Simulation summary

the gas-phase dissociative ionization e⁻ + MgCp2(OH2) → MgCp2 + H2O⁺ + 2 e⁻ was studied in ωB97M-V//ωB97X-D3(BJ) (remark: not checked against measurements), where its thermodynamic threshold (T = 0 K) equals 12.73 eV.
Within hybrid DFT (HSE06), a P-site vacancy close to the Al₂O₃/InP(001) interface (In-terminated substrate) (1.9 Å into the InP from interface 2, the lower cation-terminated (001) face of InP against Al2O3, at a site bonded to 4 In) (remark: one site in one model; one charge is only metastable; this method missed its lab check) is found to have a -2/-3 CTL referenced to the VBM of amorphous Al₂O₃ of 3.06 eV and a thermodynamic transition level (-2/-3), energy below the conduction band minimum of amorphous Al₂O₃ of 2.38 eV.
A free-standing 0.71 nm thick (111) film of Al3Sc (Pm-3m) (3 atomic layers, with 3.5 O atoms/nm² adsorbed in an ordered layer on the top face, 300 K, current along [1-21]) was studied in PBEsol on rescaled r2SCAN geometries (remark: not checked against measurements; for the clean film: very sensitive to the Fermi level), where its ballistic conductance normalized to the clean-film value in the same crystallographic direction equals 1.39.
Within DFT (r2SCAN), As at the coincidence interface of Cu(111) with bcc Ta(110) (0.78 nm² of interface per solute atom, supercell with 14:10 surface cells, rotation angle 10.2°, in-plane strains in Ta of 3.1% and -2.7%) (remark: this method missed its lab check; an idealized interface, with no sites tried inside the Ta; the conductor would break within itself first) is found to have a free-surface minus interface segregation energy per solute atom (Rice-Wang, negative = embrittling), with the solute on the Ta fracture surface of -1.91 eV and a Δ(2γ_int), solute on the Ta fracture surface of -0.39 J/m².
Within DD-RSH-CAM, Bi on Te's site in ZnTe (F-43m) is found to have a distance between Bi and its nearest neighbor Zn in the +1 charge state of 2.69 angstrom, a magnitude of the Bi displacement from its lattice site for defect charge +1 of 0.08 angstrom, a distance between Bi and its nearest neighbor Zn in the 0 charge state of 2.63 angstrom and a magnitude of the Bi displacement from its lattice site for defect charge 0 of 0.07 angstrom.
Within rev-vdW-DF2, the band of the Hf-O stretch of OH bonded to Hf and Ru (one mode per cell) at the reacting site after the step O-H* + Ru(EtCp)(dmpd) → O-Ru(EtCp)* + Hdmpd (dmpd = 2,4-dimethylpentadienyl) on hydroxylated (1̄11) face of monoclinic-phase HfO₂ with singly coordinated OH at 2.3 nm⁻² and bridging OH at 2.3 nm⁻² (1.3 nm² surface cell) (remark: the product may have lower forms) is found to have an average bond length for the stretching mode of 2.090 angstrom.
Palladium incorporated on the silicon sublattice (PdSi) in α-quartz silicon dioxide was studied in hybrid DFT (HSE06), where its magnitude of the Pd displacement from its lattice site for defect charge -4 equals 1.30 angstrom.
Within DFT (r2SCAN), a regular Si-N bond near the interface of nitrided SiO2 on Si(001) (1.5 Å into the amorphous SiO2 from interface 1, total charge 0, reaction: Si-N + HCl → Si-Cl + H-N) (remark: one path at one site in one model; may include a change elsewhere in the stack; only H's modes are counted; not checked against measurements) is found to have a ΔE_ZPE‡ (forward, H) of -0.066 eV, a zero-point vibrational energy (ZPVE) correction to the forward barrier height, deuterium case of -0.046 eV, a zero-point correction to the reverse barrier with hydrogen of -0.150 eV, a zero-point energy correction to the reverse barrier for deuterium of -0.106 eV, a reaction-energy shift from zero-point motion for ¹H of 0.084 eV and a ZPE(final state) − ZPE(initial state), D isotope of 0.060 eV.
Within rev-vdW-DF2, an ordered monolayer of the phosphonic acid C7H9O3P (R-PO(OH)2 → RPO3H* + ½ H2, R = benzyl) on bare Ag(111) surface (3.47 × 10¹⁴ molecules/cm², 1 per cell) is found to have a mean number of adsorbate–substrate bonds of 3 per molecule and an average O–Ag bond length (molecule–surface) of 2.40 angstrom.
An ordered monolayer of the aminosilane C10H16F9NSi (O-H* + R-SiMe2(NMe2) → O-SiMe2R* + HNMe2, R = 1H,1H,2H,2H-perfluorohexyl) on hydroxylated α-Al₂O₃(0001) surface with 15.3 bridging OH groups per nm² (2.04 × 10¹⁴ molecules/cm², 2 per cell) was studied in rev-vdW-DF2 (remark: this kind of calculation missed its lab check; such changes were mostly too negative), where its work function shift ΔΦ on coating (vacuum-level step, excluding band bending) equals 0.99 eV.
Within HISS, interstitial nitrogen (Nᵢ) in bixbyite indium sesquioxide (total magnetic moment 1 μB for q = +4 and 0 μB for q = +3, metastable configuration at q = +3) (remark: the same atoms are lower as another defect) is found to have a generalised configuration coordinate offset ΔQ between the +4 and +3 charge states of 3.31 amu^½ Å and a maximum ionic displacement between the +4 and +3 charge states of 0.28 angstrom.
An O atom (neighbours Ga at 1.84 Å (which has 5 O), Ga at 1.85 Å (3 O), Zn at 2.04 Å (5 O); 3.39 Å from the defect) at an O vacancy with two H 2.3 and 2.4 Å away (charge +1; as H2; the missing O was bonded to 3 Ga; the metals nearest to the vacant site are Ga at 1.7 Å, Ga at 2.6 Å, Ga at 2.8 Å, Ga at 2.9 Å and Ga at 3.4 Å) in amorphous ternary oxide containing gallium and zinc in a mole ratio of 5 to 1 was studied in HSE06 on r2SCAN geometries (remark: not checked against measurements; a learned potential made the glass; this form is never the stable one in HSE06), where its A_iso(¹⁷O) equals -63.9 MHz, its ¹⁷O hyperfine principal value (smallest in magnitude) equals -50.7 MHz, its principal value of A(¹⁷O) with the second-largest magnitude equals -51.4 MHz and its principal ¹⁷O HFCC (largest in magnitude) equals -89.4 MHz.
An O atom (bonded to 1 Ga and 3 Zn; 3.17 Å from the defect) at an O vacancy holding one H (charge +1; as H on metal; the missing O was bonded to 1 Ga and 3 Zn; nearest metals Ga at 1.7 Å, Zn at 2.0 Å, Zn at 2.3 Å, Zn at 2.4 Å and Zn at 3.4 Å) in amorphous Ga-Zn oxide (Ga:Zn = 1:5) was studied in DFT (r2SCAN) (remark: such values missed their lab check; a learned potential made the glass), where its nuclear quadrupole coupling constant C_Q of ¹⁷O equals 3.01 MHz and its asymmetry parameter of the nuclear quadrupole interaction equals 0.12.
CH₃C(O)CHC(CH₂)O on Al/Cu-terminated θ-CuAl₂(101) was studied in rev-vdW-DF2, where its d(C_ads–Al_surf), shortest equals 2.16 angstrom, its d(O_ads–Al_surf), shortest equals 1.82 angstrom, its d(C_ads–Cu_surf), shortest equals 2.27 angstrom, its largest C-C bond length inside the adsorbate equals 1.50 angstrom and its longest carbon-oxygen bond length in the adsorbate equals 1.34 angstrom.
Within ωB97M-V/C-PCM//B3LYP-D4, the aqueous cleavage of the Si-O bond of Si(OH)3-OTi(OH)3 (a cluster model of a silicate of Ti) by HF (3 further explicit waters, etchant at 1 mol/L, associative path) (remark: this method missed its lab check; the change with temperature is unreliable; the metal has fewer neighbors than in many solids, so may react far more easily than its film; the metal may hold too few waters; forms with a further bridge, which can be much lower, were left out) is found to have a decadic logarithm of the Eyring–Polanyi rate per bond in s⁻¹ at 80 °C with etchant at 1 mol dm⁻³ of 7.5.
gaseous AcOEt (name: ethyl acetate) was studied in G0W0@ωB97X-D3(BJ)//ωB97X-D3(BJ) (remark: not checked against measurements), where its BE of occupied level 14 (levels counted from the highest, degeneracies grouped) equals 21.2 eV, its BE of occupied level 15 (levels counted from the highest, degeneracies grouped) equals 24.0 eV, its BE of occupied level 16 (levels counted from the highest, degeneracies grouped) equals 25.2 eV, its BE of occupied level 17 (levels counted from the highest, degeneracies grouped) equals 31.3 eV and its BE of occupied level 18 (levels counted from the highest, degeneracies grouped) equals 33.8 eV.